regular Si-Si bond with added OH near the interface of Si4O5N2 on Si(001), z = 1.0 Å into Si, with z = 0 at interface 1 by TASK (remark: one site in one model; one charge is only metastable; a lower structure may be missing; its rebonding leaves an atom further out short of a bond; the defect moves or rebonds away from this site; the same calculation in HSE06 missed its lab check) -> defect level (+1/0) above E_V of silicon 1.36 eV, defect level (0/-1) above E_V of silicon -0.05 eV